Calculated properties

compound & space group & method & calculated E$_{gap}$ [eV] \\
\hline
CuAuTe$_2$ & #12 & HSE06 hybrid DFT & 0.00 \\